DFT results

| Formula | Case | Functional | Remark | C_Q(¹⁷O) [MHz] |
|---|---|---|---|---|
| InGaZnO4 with an amorphous structure | O atom (bonded to 1 Ga and 3 Zn; 3.26 Å from the defect) at an O vacancy holding one H (charge -1; as H on metal; the missing O was bonded to 3 In and 1 Zn; nearest metals In at 2.1 Å, Zn at 2.3 Å, In at 2.5 Å, In at 2.8 Å and Ga at 3.0 Å) | LAK on r2SCAN geometries | such values missed their lab check; a learned potential made the glass; it may ionize in a larger cell; metals trap two of the electrons, and in HSE06 such forms are almost never as stable as charge +1; includes a lasting rearrangement of the glass | 3.00 |